1. an O vacancy with added H near the interface of HfO2 on Si(001), 0.3 Å into the amorphous HfO2 from interface 1, the upper (001) face of Si against HfO2: HISS (remark: one site in one model; a metastable level in HSE06; the passivant doesn't stay bonded at the defect; the defect moves or rebonds away from this site; its depth differs with its charge; the same calculation in HSE06 missed its lab check) transition level above valence band of Si (+2/+1) 0.55 eV